Calculated properties

trigonal Ta3TiV2C6 in P3m1, no. 156 | PBEsol | bulk modulus K 320 GPa